Computed values

crystal	system	theory	remark	result
Ge dangling bond (backed by two Si and one Ge) with N in place of the Ge near the interface of SiO2 on relaxed Si0.5Ge0.5(001)	1.4 Å into the Si0.5Ge0.5 from interface 1	HSE06	one site in one model; one charge is only metastable; includes a wider rearrangement of the stack; this method missed its lab check	transition level above valence band of Si0.5Ge0.5 (+2/+1) -0.39 eV; transition level above valence band of Si0.5Ge0.5 (+2/0) -0.85 eV; transition level above valence band of Si0.5Ge0.5 (+1/0) -1.30 eV
(CH3)2NNH2 adsorbed on Co(0001)	-	RPBE//rev-vdW-DF2	the same calculation in rev-vdW-DF2 missed its lab check	adsorption energy (negative if bound) -0.09 eV; formation energy (against CH4(g), NH3(g) and H2(g)) 3.82 eV
c-BN	point defect Mg_B, in its lowest form at each charge	HSE06	not checked against measurements	relaxation volume (charge -1, Fermi level at the valence band top) 10.1 Å³; relaxation volume (charge -1, Fermi level at the conduction band bottom) 9.6 Å³; slope of the formation energy with tensile biaxial strain in the (001) plane (charge -1, Fermi level at the valence band top) -399 meV/%; slope of the formation energy with tensile strain under uniaxial stress along [110] (charge -1, Fermi level at the valence band top) -201 meV/%
bare GaAs(110)	surface As atom (bonded to 3 Ga, and to Cl of the adsorbate; 0.4 Å below the adsorbate-free surface's top heavy atom) beside reacted Cl2 (split into Cl (on As) and Cl (on Ga)), coverage 0.74 per nm²	HSE06 ΔSCF on r2SCAN+rVV10 geometries	its lab check passed, but had no case like this; other products may be lower	core-level As 3d5/2 binding-energy shift (relative to the substrate's own line) 1.23 eV